Q: What does HISS give for an As vacancy with added NH near the interface of Al2O3 on cation-terminated In0.5Ga0.5As(001) (2.0 Å into the In0.5Ga0.5As from interface 1, the upper cation-terminated (001) face of In0.5Ga0.5As against Al2O3) (remark: one site in one model; shallow levels aren't counted)?
A: The stable charge from the valence band maximum to the conduction band minimum of In0.5Ga0.5As is 1 e.